Computed values

formula & space group & case & functional & remark & result \\
\hline
amorphous In-Ga-Zn oxide (In:Ga:Zn = 4:2:3) & - & Zn atom (bonded to 4 O; 2.54 Å from the defect) at interstitial H (charge -1; as a hydroxyl; nearest metals In at 2.3 Å, Zn at 2.5 Å, In at 2.6 Å, Zn at 2.8 Å and In at 2.9 Å) & r²SCAN & not checked against measurements; a learned potential made the glass; metals trap two of the electrons, and in HSE06 such forms are almost never as stable as charge +1; includes a lasting rearrangement of the glass; without the cell's charged background, about 0.2 eV higher per unit of positive charge; with the core hole its sign may differ & ΔE_B(Zn 1s, initial state) with respect to the pristine-film Zn average -0.30 eV; ΔE_B(Zn 1s, initial state) with respect to the same site in the defect-free cell -0.05 eV \\
gas-phase reaction GeH2(NMe2)2 → GeH(NMe2)2 + H & - & - & ωB97M(2)//PBE0-D3(BJ) & - & enthalpy of bond dissociation at 298 K 340.8 kJ mol⁻¹ \\
diamond cubic elemental silicon & - & complex formed by an interstitial oxygen atom and substitutional aluminum, charge 0, spin 1/2, about Cs symmetry, nucleus: Si with 3 Si at 2.32 to 2.35 Å and 1 Al at 2.39 Å, 4.17 Å from the atom with the most spin, mean of 2 alike & HSE06 & this charge is never the stable one; probably depends on the cell's size; sensitive to the k-mesh; the isotropic part lacks core polarization & smallest-magnitude principal value of the ²⁹Si hyperfine tensor -2.28 MHz; intermediate-magnitude principal value of the ²⁹Si hyperfine tensor -2.90 MHz; largest-magnitude principal component of A(²⁹Si) -16.6 MHz \\
gaseous GeCl2(py) & - & name: dichloro(pyridine)germanium & PBE0-D3(BJ)//ωB97X-D3(BJ) & not checked against measurements & first vertical ionization energy 8.63 eV; AIE 7.92 eV; electron affinity (vertical) 0.66 eV; adiabatic electron affinity E_ea 1.15 eV; vertical detachment energy (VDE) of the anion 1.50 eV \\
pristine Cu(100) & - & ordered monolayer of the carboxylic acid C12H24O2 (R-COOH → RCOO* + ½ H2, R = undecyl), Γ = 4.51 molecules nm⁻², 2/cell & optB88-vdW on rev-vdW-DF2 geometries & not checked against measurements & ΔE_rxn per molecule (vs uncoated surface + gas, negative if favourable) -2.25 eV \\
am-SiO2 with a surface OH concentration of 4.1 per nm² & - & C atom (in C2H5S; bonded to 2 H, C and S) of the adsorbed product of the step OH* + EtSH → SEt* + H2O, 0.69 nm⁻² coverage & HSE06 ΔSCF on r²SCAN+rVV10 geometries & not checked against measurements; one small patch, and a learned potential made the glass; the surface is metastable, as it has a lower form; the product may have lower forms & core-level C 1s binding-energy shift (relative to C bonded to 2 H, C and S in gaseous EtSH) -0.33 eV \\
Si27C18O45H54 supercell representing low-k OSG (SiCOH) with 2 terminal methyls per 3 Si & - & reaction Si-CH3 + NH3 → Si-NH2 + CH4 of one molecule with one Si-CH3 bond, one bond chosen as representative, 1.84 Å long, coordination 3 O + 1 C at the attacked Si and 3 H + 1 Si at the leaving C, angles to the bond at that C 109°, 110°, 113° & r²SCAN+rVV10 & barely checked against measurements; the glass is a bond-switching model; probably about 0.2 eV too low, to judge by coupled cluster on molecules & transition state energy E_TS (referenced to the free gas and pristine glass) 2.23 eV; activation barrier ΔE‡ referenced to the molecule's most stable precursor state at the bond 2.53 eV \\
LaOF → LaO + F (gas phase) & - & - & PBE0-D3(BJ)//ωB97X-D3(BJ) & not checked against measurements & dissociation energy at 0 K 6.01 eV \\
fourth transition state in the aqueous cleavage of the Si-N bond of Si(NH2)F2-NH2 (a cluster model of silicon nitride) by acid hydrolysis with H3O⁺ & - & 3 further explicit waters, etchant at 1 mol/L, associative path; at this point: Si-O forms & B3LYP-D4/C-PCM & - & internuclear distance of the scissile Si–N bond to the leaving group 1.915 Å; magnitude of the unstable-mode frequency 98 1/cm; forming Si–O bond distance 2.430 Å; angle between the incoming and leaving groups at the reaction center 88 degrees \\
dissociative electron ionisation of isolated TeCl(NH2) (products: TeCl, NH2⁺, 2 e⁻) & - & - & r²SCAN-D4//ωB97X-D3(BJ) & not checked against measurements & 0 K thermochemical threshold energy 13.31 eV \\
a free-standing (001) film of 6 cation layers cut from monoclinic (P21/c) HfO2 & - & with 1 × (O replaced by 2 F) on each face per 26 Å² cell & one-shot HSE06 on r²SCAN+rVV10 orbitals and geometries & not checked against measurements; the k-mesh can miss a band edge & ionisation potential averaged over the two faces 8.31 eV; electron affinity averaged over both surfaces 2.58 eV; computed energy gap (counting any surface states) 5.72 eV \\
Al(acetylacetonato)(CH3) on a (111)-oriented Pt substrate & - & acac: acetylacetonate & RPBE//rev-vdW-DF2 & the same calculation in rev-vdW-DF2 missed its lab check & E_form using solid Al and CH4, H2O and H2 gases as references 4.15 eV \\
4H-SiC & P63mc & As on Si's site, 4H polytype, charge +1, on the Si site with 4 C at 1.88 to 1.89 Å, atom: Si with 4 C at 1.87 to 1.90 Å, 3.1 Å from the defect & HSE06 ΔSCF on r²SCAN geometries & such values missed their lab check; the frozen core may make Si's shifts 10 to 20% too large & Si 2p core-level shift relative to the same site in the perfect crystal 0.46 eV; Si 2p core-level shift with respect to the site-averaged pristine bulk value 0.44 eV \\
thiophene adsorbed on bare W(110) & - & not dissociated, surface concentration 0.88E14 cm-2 & r²SCAN+rVV10 & this method missed its lab check; at best metastable, as a reacted form is lower in r2SCAN+rVV10 & adsorption energy (negative if bound) -3.07 eV \\
gas-phase dissociative electron attachment e⁻ + AlH2(NEt2) → AlH(NEt2) + H⁻ & - & - & r²SCAN-D4//ωB97X-D3(BJ) & not checked against measurements & 0 K thermochemical threshold energy 2.76 eV \\
the aqueous cleavage of the Ge-O bond of Ge(GeH3)3-OH (a cluster model of germanium) by HCl & - & 3 further explicit waters, etchant at 1 mol/L, its parts already together, direct path with no adduct & ωB97M-V/C-PCM//B3LYP-D4 & this method missed its lab check; the change with temperature is unreliable & log10 of the reaction rate per bond in 1/s from the Eyring equation at 80 °C with the preassociated etchant complex at 1 M 5.5 \\
gaseous HfH2⁺ & - & doublet, cation of: hafnium dihydride & ωB97X-D3(BJ) & - & ZPVE 0.272 eV \\
cubic titanium(III) nitride & Fm-3m & uniaxial tension along [111] superimposed on a constant hydrostatic pressure of 4 GPa, other stress components relaxed, stress and strain relative to the hydrostatic state & r²SCAN & not checked against measurements; approximate; only a few wavevectors were tested & soft-phonon-limited theoretical strength (true stress) 67.1 GPa; critical engineering tensile strain ε_c for the first lattice instability 16.3 % \\
the reaction AlHI2* → AlI2* + H* on Al-terminated Al3Ta(110) & - & - & harmonic transition-state theory on RPBE//rev-vdW-DF2 & - & log10(k_1/s⁻¹), forward step, T = 200 °C 6.9; log10(k_1/s⁻¹), forward step, T = 300 °C 8.1; log10(k_1/s⁻¹), forward step, T = 400 °C 9.0; log10 of the reactive sticking probability at 300 °C 0.0 \\
Mo(110)-(2×1) with 0.5 ML of O in threefold hollow sites & - & C atom (bonded to H, 2 C and Ru; one of 4 alike) of intact adsorbed tricarbonyl(1,3-cyclohexadiene)ruthenium, 0.89 nm⁻² coverage & r²SCAN on r²SCAN+rVV10 geometries & at best metastable, as a reacted form is lower & Q_Bader of C (ground state) -0.15 e; Bader charge on core-ionised C, counting the hole's positive charge -1.26 e; adsorbate Bader electron gain in the core-hole state (overstates charge transfer) 0.78; highest minus lowest initial-state C 1s core-level shift (CLS) among like atoms 0.18 eV \\
cubic yttrium sesquioxide & - & substitutional potassium on the yttrium site, Wyckoff 8a site with 6 O neighbours, mean distance 2.28 Å, under the most favourable growth conditions, Δμ_K = -1.83 eV and Δμ_Y = -8.04 eV relative to the elemental phases & r²SCAN with HSE06 band edges + a polaron self-interaction correction & not checked against measurements & formation energy at the VBM for charge state -1 4.88 eV \\
aqueous [Ga(HS)(H2O)5]²⁺ & - & octahedral, singlet; ligand, in any protonation state: sulfide & B3LYP-D4/C-PCM with 12 explicit outer waters & - & mean bond length from Ga to HS 2.343 Å; average Ga–O distance to the coordinated water molecules 2.033 Å; number of hydrogen bonds donated to outer-sphere water molecules 9; number of HOH···solute hydrogen bonds from the outer waters 1 \\
Ge vacancy near the SiO2/strained Si0.75Ge0.25(001) interface (in-plane lattice parameter of Si) & - & at a depth of 2.1 Å in the Si0.75Ge0.25 from interface 1, with 1 Ge + 3 Si as nearest neighbors & TASK & one site in one model; the defect moves or rebonds away from this site; includes a wider rearrangement of the stack; a lower state of another sort isn't counted; the same calculation in HSE06 missed its lab check & Hubbard U of the defect level, U_eff, with q = 0 as the middle charge state 0.38 eV; Hubbard U of the defect level, U_eff, with q = -1 as the middle charge state 0.42 eV \\
gas-phase dissociative ionization e⁻ + SnMe3(OSiH3) → SnMe3⁺ + SiH3O + 2 e⁻ & - & - & ωB97M-V//ωB97X-D3(BJ) & not checked against measurements & 0 K thermochemical threshold energy 10.67 eV \\